Simulation summary

Task: estimate the r2SCAN+rVV10 result for the Ru(0001) surface carrying 7.9 adsorbed nitrogen atoms per nm², with no termination before adsorption (0.76 nm² supercell).
Answer: mean Bader charge before the modification (surface Ru bonded to 1 N of the added atoms) -0.06 e, mean Bader charge after the modification (surface Ru bonded to 1 N of the added atoms) 0.30 e, mean length of the intact back bonds to Ru before the modification (surface Ru bonded to 1 N of the added atoms) 2.656 Å and mean length of the intact back bonds to Ru after the modification (surface Ru bonded to 1 N of the added atoms) 2.658 Å

Q: What does r2SCAN+rVV10 give for initially bare RuAl(110), after adsorbing 12.0 Cl per nm² (1.00 nm² cell) (remark: a rebuilt layer, which a real surface needn't reach; r2SCAN+rVV10's magnetism here may be an artefact)?
A: The mean Bader charge before the modification (surface Al bonded to 1 Cl of the added atoms) is 1.72 e, the mean Bader charge after the modification (surface Al bonded to 1 Cl of the added atoms) is 2.11 e, the mean length of the intact back bonds to Ru before the modification (surface Al bonded to 1 Cl of the added atoms) is 2.573 Å and the mean length of the intact back bonds to Ru after the modification (surface Al bonded to 1 Cl of the added atoms) is 2.558 Å.